Computed values

compound, case, theory, remark, result
Pnma GeS (100) deposited on P6_3/mmc Al5C3N (0001), -, r2SCAN+rVV10, -, separation work 0.50 J m⁻²; shortest distance across the interface 2.80 angstrom; interface dipole 0.12 eV
"amorphous ZrO2 with a largely disordered PtZr overlayer, with 2 O/nm² at the interface", -, DFT (r2SCAN), a learned potential made the glass; this method failed its lab check, WF_eff 3.833 eV
Rh (001)–zinc blende-structured BN (110) interface, -, r2SCAN+rVV10, -, interlayer distance at the interface 1.86 angstrom
film of P-3m1 BaMg2P2 (0001) on I-42d CuPN2 (100), -, r2SCAN+rVV10 with HSE06 band edges, -, ΔEv (BaMg2P2 relative to CuPN2) -0.06 eV; ΔEc (BaMg2P2 relative to CuPN2) -1.59 eV
PdPb2 contact to AlGaAs2 (110), -, DFT (r2SCAN), -, interface energy E_int 0.70 J m⁻²
Se substituting for Ge or Si at the Si/Si0.75Ge0.25(001) interface, 1.66×10¹⁴ per cm², hybrid DFT (HSE06), the alloy is an ordered stand-in, E(solute at interface) − E(solute in bulk Si0.75Ge0.25) 0.00 eV; segregation energy from bulk Si -0.04 eV; energy to move the impurity from the Si0.75Ge0.25 interior to the silicon interior 0.04 eV
film of F-43m ZnTe (100) on P6_3cm YInO3 (10-10), -, r2SCAN+rVV10 with HSE06 band edges, -, ΔEv (ZnTe relative to YInO3) 2.55 eV; ΔEc (ZnTe relative to YInO3) 1.01 eV
film of F-43m BeTe (110) on I-42d CuAlSe2 (110), -, r2SCAN+rVV10, -, ΔEv (BeTe relative to CuAlSe2) 0.19 eV
film of P6_3/mmc InSe (0001) on Cmcm Al2TiO5 (010), -, r2SCAN+rVV10 with HSE06 band edges, -, ΔEv (InSe relative to Al2TiO5) 3.37 eV; ΔEc (InSe relative to Al2TiO5) -0.23 eV
F-43m GaSb (111)B deposited on P6_3mc CdSe (0001)A, -, r2SCAN+rVV10, -, separation work 1.19 J m⁻²; shortest distance across the interface 2.51 angstrom; interface dipole 0.34 eV
film of P6_3mc CdSe (11-20) on P2/c YTaO4 (010), -, r2SCAN+rVV10 with HSE06 band edges, -, ΔEv (CdSe relative to YTaO4) 2.71 eV; ΔEc (CdSe relative to YTaO4) -1.46 eV
1L ZrSe3 in contact with In (101), -, r2SCAN+rVV10, the sheet didn't stay whole, unrelaxed work of adhesion 1.020 J m⁻²; equilibrium interlayer distance deq 2.93 angstrom; WF of the contact 3.938 eV; E_vac(with sheet) − E_vac(without sheet) 1.016 eV